First-principles data

r²SCAN+rVV10 run on Al_n cluster (n = 5) on a 4H-SiC(0001) slab with all top Si atoms singly H-terminated, lowest in energy among the heaped or upright isomers finished: shortest intracluster Al–Al distance = 2.48 angstrom, d_min to surface H = 2.60 angstrom, cluster net spin magnetic moment from Hirshfeld analysis = 0.8 μB, adhesion energy relative to the free cluster frozen in its supported geometry (positive = bound) = 0.58 eV
PBEsol run on TiN (Fm-3m), random substitution of nitrogen by hydrogen, concentration 24% on the nitrogen sublattice, 12.0 per 100 sites overall finished: atomic RMSD from ideal lattice sites = 0.05 angstrom, largest principal strain against the perfect crystal at equal volume (in any cell, uncertain by up to 2 points) = 0.1 %
r2SCAN run on N on O's site in amorphous InGaZnO4 (cooled at 270 K/ps), at an O site originally bonded to Zn at 1.87 Å, Zn at 1.98 Å, In at 2.08 Å, In at 2.22 Å, Fermi level at the conduction band minimum, against ½N2 and ½O2 (remark: a learned potential made the glass; not checked against measurements, and a related check on crystals missed; one site in one model; includes a lasting rearrangement of the glass) finished: formation energy of the defect in the +1 charge state = 5.14 eV
HSE06//r²SCAN+rVV10 run on surface-fluorinated α-Al2O3(0001) having 15.3 bridge-bonded F/nm² and then taking up 4.4 HF/nm², surface area of 1.37 nm² per cell (remark: a rebuilt layer, which a real surface needn't reach) finished: E_VBM − E_vac of the slab = -9.21 eV, E_LUMO − E_vac of the slab = -1.34 eV
scalar-relativistic CCSD(T) run on isolated neutral He–Lu diatomic system, lowest electronic state found, relative to the separated-atom limit (remark: not checked against measurements) finished: potential energy of interaction with the atoms 0.1 Å apart = 8862.4 eV, potential energy of interaction with the atoms 0.125 Å apart = 6075.0 eV, potential energy of interaction with the atoms 0.15 Å apart = 4362.5 eV, potential energy of interaction with the atoms 0.2 Å apart = 2430.6 eV, potential energy of interaction with the atoms 0.25 Å apart = 1466.9 eV, potential energy of interaction with the atoms 0.3 Å apart = 949.2 eV
HSE06 run on an O vacancy with added Cl near the interface of amorphous HfO2 on amorphous In2O3, 5.4 Å into the amorphous HfO2 from interface 1 (remark: one site in one model; a nearby site is lower; a lower state of another sort isn't counted; a lower structure may be missing; not checked against measurements) finished: Cl binding energy with EF at the valence band edge of a-In2O3 (free-atom reference, positive = bound) = 1.01 eV, dissociation energy for release of a free Cl atom, EF at midgap of a-In2O3 = 2.02 eV, binding energy Eb referenced to an isolated Cl atom, positive for a bound state, for the Fermi level at the conduction band minimum of amorphous In2O3 = 3.04 eV
r2SCAN run on NiAl (Pm-3m), vacancy-mediated Ga diffusion, substituting for Ni, as a complex with a vacant Ni site finished: Bader atomic charge of gallium in the transition-state configuration = -1.15 e, transition-state gallium magnetic moment = 0.0 μB, relaxation volume at the saddle point = 10.4 Å^3, minimum Ga-Al distance at the transition state = 2.57 angstrom, minimum Ga-Ni distance at the transition state = 2.60 angstrom
r²SCAN-D4//ωB97X-D3(BJ) run on gas-phase dissociation BF3(NHMe2) → BF2(NHMe2) + F (remark: not checked against measurements) finished: BDE(0 K) = 7.18 eV
PBE0-D3(BJ) run on gas-phase reaction Ti(OiPr)4 → TiH(OiPr)3 + Me2CO (remark: not checked against measurements; the saddle lies below the separated products) finished: enthalpy of activation at 298 K (one step) = 196.0 kJ/mol, ΔS‡ (298 K, 1 bar), one step = 3 J/(mol K)
r²SCAN ΔSCF on r²SCAN+rVV10 geometries run on pristine W(110), Cl atom (bonded to 3 W of the surface; one of 2 alike) of the adsorbed product of the step MoCl4* → MoCl3* + Cl* (earlier: MoCl5 dissociates at its bond to Cl), surface coverage 0.88 nm⁻² (remark: not checked against measurements; the product may have lower forms) finished: Cl 2p3/2 core-level shift (CLS) from Cl bound to H in gas-phase HCl after conversion to the vacuum scale by adding the adsorbate-free surface's work function = -3.00 eV, ΔBE_initial(Cl 2p3/2) vs. Cl bonded to H in HCl(g), with Φ of the adsorbate-free surface added = 1.38 eV, final-state relaxation contribution to the Cl 2p3/2 chemical shift from chlorine bonded to hydrogen in the free HCl molecule, vacuum-referenced by adding the adsorbate-free surface's work function = -4.38 eV
PBE0-D3(BJ)//ωB97X-D3(BJ) run on the gas-phase dissociative electron attachment e⁻ + Mo(iPrCp)2 → Mo(iPrCp)⁻ + iPrCp (remark: not checked against measurements) finished: thermochemical threshold Eth(0 K) = 4.45 eV
HSE06 on r²SCAN geometries run on amorphous 1:1:4 indium-gallium-zinc oxide, O atom (bonded to 1 In and 2 Zn; 3.82 Å from the defect) at interstitial H (charge -1; as H on metal; nearest metals Zn at 1.7 Å, In at 2.0 Å, Zn at 2.4 Å, Zn at 3.1 Å and Ga at 3.3 Å) (remark: such values missed their lab check; a learned potential made the glass; usually not the lowest form at this charge) finished: C_Q (e²qQ/h) of ¹⁷O = 4.65 MHz
ωB97X-D3(BJ) run on transition-state structure for vapor-phase formation of Hf(OSiH2OSiH2I)I3 from HfI4 and cyclo-(OSiH2OSiH2), singlet path; second reactant: a molecular model of a siloxane ring of two Si; surface modeled: silica finished: d(Si–I) of the forming bond = 2.64 angstrom, Mayer bond index for the forming Si-I bond = 0.74
r²SCAN+rVV10 run on Mo(110) at a terrace loading of 8.0 F/nm², etch step *MoO2F + *F → MoO2F2(g) (the Mo is an adatom, and takes F from the terrace), surface area of 1.12 nm² per cell (remark: not checked against measurements; the products lie above the transition state; the saddle covers only part of the step; the saddle may be that of another motion) finished: forward barrier measured from an intermediate = 0.63 eV, overall activation energy with desorption included, taken as the largest climb from any state to a later one = 4.29 eV
B2GP-PLYP-D3(BJ)//ωB97X-D3(BJ) run on the gas-phase dissociation CrOCl3 → CrOCl2 + Cl (remark: not checked against measurements; spin-contaminated) finished: BDE(0 K) = 1.88 eV
r2SCAN run on Si (Fd-3m), F interstitial at the 90° Shockley partial dislocation, Burgers vector 1/6⟨112⟩, line along ⟨110⟩, glide plane (111), core structure: glide set, with the double-period reconstruction, one defect per 15.4 Å of line (remark: this method missed its lab check) finished: dislocation binding energy for a Fermi level 0.07 eV above the valence band maximum, positive if attractive = 0.85 eV, dislocation binding energy for a Fermi level 0.59 eV above the valence band maximum, positive if attractive = 1.12 eV